C15 LaRu2
functional: vdW-DF2
La spin magnetic moment ms: 0.00 Bohr magnetons
Ru spin magnetic moment ms: 0.00 Bohr magnetons